Computed values

gas-phase reaction BMe2(NHtBu) → BMe2 + NHtBu by PBE0-D3(BJ) => B-N distance to the leaving ligand in the reactant 1.401 Å, total Wiberg-Mayer bond order to the leaving ligand 1.37, relaxed force constant of the bond that breaks 622 N/m, Bader charge on the leaving ligand in the reactant -0.72 e, electronic dissociation energy to unrelaxed fragments 566 kJ/mol
gas-phase reaction B(NCO)3 → B(NCO)2 + NCO by PBE0-D3(BJ) => B-N distance to the leaving ligand in the reactant 1.424 Å, total Wiberg-Mayer bond order to the leaving ligand 1.06, relaxed force constant of the bond that breaks 510 N/m, Bader charge on the leaving ligand in the reactant -0.78 e, electronic dissociation energy to unrelaxed fragments 573 kJ/mol